First-principles data

rev-vdW-DF2//r²SCAN+rVV10 gives the reaction O-H* + Mn(EtCp)2 → O-Mn(EtCp)* + EtCpH (Mn(EtCp)2 = bis(ethylcyclopentadienyl)manganese) on amorphous SiO₂ with 4.1×10¹⁴ OH/cm² (1.45 nm² cell) (remark: not checked against measurements; one patch of a glass that a learned potential made; the gas's spin state is unsure; the slab has a lower form) a reaction energy with the products still adsorbed, referenced to the separated reactants of -1.58 eV, a reaction energy to the fully separated products, referenced to the separated reactants of -0.36 eV and an energy of the separated products relative to the separated reactants, with surface annealing of -0.62 eV.
r²SCAN+rVV10 gives the reaction Ru(tmm)(CO)3 → C7H5O3Ru* + H* (by C-H scission; Ru(tmm)(CO)3 = tricarbonyl(trimethylenemethane)ruthenium) at a full inhibitor layer of butyl(dimethylamino)dimethylsilane (bound by SiMe2(nBu)(NMe2) → SiC8H20N* + ½ H2; 1.9 per nm²) on bare Ru(0001) (1.57 nm² cell) (remark: the inhibitors move aside, over an unknown barrier) a QTAIM charge of the reacting Ru atom at the transition state of 0.10 e, a QTAIM charge of the reacting C atom at the transition state of -0.29 e and a QTAIM charge of the reacting H atom at the transition state of -0.05 e.
transition-state theory on r²SCAN+rVV10 gives the reaction Ru(EtCp)(NC4H4) → C11H12NRu* + H* (by C-H scission, on the surface's metal atoms; Ru(EtCp)(NC4H4) = (ethylcyclopentadienyl)(pyrrolyl)ruthenium) at a full inhibitor layer of aniline (bound by aniline → C6H6N* + ½ H2; 4.5 per nm²), less one molecule per cell, on bare TiN(100) (1.78 nm² cell, gas at 10 Pa) (remark: not checked against measurements; other bonds change too; with estimated vibrations) a log10 of the backward rate constant (s⁻¹) at 250 °C of 10.2.
rev-vdW-DF2//r²SCAN+rVV10 gives tetrakis(dimethylamido)hafnium adsorbed on a full inhibitor layer of isopropanol (bound by iPrOH + OH* → C3H7O* + H2O; 5.0 per nm²), less one molecule per cell, on amorphous HfO₂ with 6.7×10¹⁴ OH/cm² (1.19 nm² cell) (remark: not checked against measurements; one patch of a glass that a learned potential made) an adsorption energy of the intact molecule, negative when bound of -0.62 eV.
transition-state theory on optB88-vdW//r²SCAN+rVV10 predicts that the reaction [C4H9S]* + MoCl5 → Cl* + [C4H9S]MoCl4* at a full inhibitor layer of butanethiol (bound by BuSH → C4H9S* + ½ H2; 5.3 per nm²), less one molecule per cell, on W(110) with a (2×1) array of threefold-coordinated O adatoms at a coverage of 0.5 ML (1.70 nm² cell, gas at 10 Pa) (remark: not checked against measurements; each molecule is taken to wait as the bound ion; from a constrained structure, not a true saddle; the adsorbed precursor is ionized, so this holds only at about one per cell; the product can fall back, so it assumes a further step that takes 1 s; the reference layer relaxed to a lower form; the top may be a constrained point on the way into the layer; with estimated vibrations) has a log10(net TOF / s⁻¹) at 250 °C, without competing reactions of -4.4, a log10(net TOF / s⁻¹) at 400 °C, without competing reactions of -4.8 and a log10(net TOF / s⁻¹) at 550 °C, without competing reactions of -6.4.
rev-vdW-DF2//r²SCAN+rVV10 gives tris(dimethylamino)silane adsorbed on a full inhibitor layer of butanethiol (bound by BuSH → C4H9S* + ½ H2; 6.1 per nm²) on bare Cu(111) surface (1.48 nm² cell) (remark: not checked against measurements) an adsorption energy of the intact molecule, negative when bound of -0.40 eV.
transition-state theory on rev-vdW-DF2//r²SCAN+rVV10 gives the reaction O-H* + MoCl5 → O-MoCl4* + HCl at a full inhibitor layer of phenylphosphonic acid (bound by PhPO3H2 + OH* → PC6H6O3* + H2O; 3.6 per nm²), less one molecule per cell, on amorphous Al₂O₃ with 7.2×10¹⁴ OH/cm² (1.11 nm² cell, gas at 10 Pa) (remark: not checked against measurements; one patch of a glass that a learned potential made; the slab has a lower form; with estimated vibrations) an Arrhenius activation energy Ea with the adsorbed state as initial state, T = 400 °C of 1.22 eV, a log k (base 10, k in s⁻¹) for the surface reaction from the adsorbed state at 400 °C of 4.1, a log10 of the backward rate constant (s⁻¹) at 400 °C of 12.8 and a log10 γ (γ = reaction probability per collision) at 400 °C of -8.8.
r²SCAN+rVV10 gives the reaction Ru(EtCp)2 → C14H17Ru* + H* (by C-H scission, on the surface's metal atoms; Ru(EtCp)2 = bis(ethylcyclopentadienyl)ruthenium) at a full inhibitor layer of (dimethylamino)trimethylsilane (bound by SiMe3(NMe2) → SiC3H9* + C2H6N*; 1.1 per nm²), less one molecule per cell, on Mo(110) with a (2×1) array of threefold-coordinated O adatoms at a coverage of 0.5 ML (1.82 nm² cell) a QTAIM charge of the reacting Mo atom at the transition state of 0.61 e, a QTAIM charge of the reacting C atom at the transition state of -0.41 e and a QTAIM charge of the reacting H atom at the transition state of -0.09 e.